Simulation summary

Formula & Space group & Functional & Atomic volume [Å³/atom] \\
\hline
AsGaInP & #156 & optB88-vdW & 25.6 \\
Ca2CdSnS4 & P4/mmm & DFT-PBE & 23.2 \\